Computed values

cubic AlIn₃N₄ [P4̄3m] | vdW-DF | computed minimum direct band gap: 0.454 eV